DFT results

Calculations on CoNiCuAl2 in P3m1 (+3% shear strain between [0001] and [1-100]) with EAM (force field) yield a lowest optical phonon at the zone centre (negative if imaginary) of 111.1 cm⁻¹.